Computed values

ZrSnO4 (zirconium tin oxide) (I-4m2), +2.4% biaxial strain in the (001) plane, other dimensions held by r²SCAN -> average nearest-neighbor distance ⟨d_NN⟩ 2.104 Å, shortest Zr–X distance (X in the first shell) 2.114 Å, d_max from Zr to its first coordination shell 2.171 Å
CoPdGe4 (cobalt palladium germanide) (R-3m), -3% biaxial strain in the (0001) plane, other dimensions held by r²SCAN -> average nearest-neighbor distance ⟨d_NN⟩ 2.399 Å, shortest Co–X distance (X in the first shell) 2.358 Å, d_max from Co to its first coordination shell 2.404 Å
PtCu3Ag2 intermetallic (P-3m1), on the lattice of NiCu3Ag2 by r²SCAN -> average nearest-neighbor distance ⟨d_NN⟩ 2.628 Å, average Pt-site bond length (12 nearest neighbors) 2.649 Å
barium metasilicate (Pm-3m), on the lattice of SrSiO3 by HSE06 -> average nearest-neighbor distance ⟨d_NN⟩ 1.976 Å, average Ba-site bond length (12 nearest neighbors) 2.580 Å